According to DD-PBE0 on HSE06 geometries, a Mg interstitial defect in Si (elemental silicon) (charge +1, spin 1/2, about Td symmetry, nucleus: Si with 4 Si at 2.36 Å, 7.09 Å from the atom with the most spin, mean of 4 alike) (remark: probably depends on the cell's size; sensitive to the k-mesh; rough, as it's sensitive to the k-mesh; the isotropic part lacks core polarization) has an isotropic ²⁹Si hyperfine coupling a of -8.54 MHz and an axial ²⁹Si hyperfine coupling b (A∥ = a + 2b) of -0.06 MHz. At the HSE level, an Au interstitial defect in 4H-carborundum (4H polytype, charge 0, spin 1/2, about C1 symmetry, nucleus: Si with 4 C at 1.81 to 1.90 Å, 2.69 Å from the atom with the most spin) (remark: this charge is never the stable one; the isotropic part lacks core polarization) shows an isotropic ²⁹Si hyperfine coupling a of -20.8 MHz and an axial ²⁹Si hyperfine coupling b (A∥ = a + 2b) of -0.74 MHz.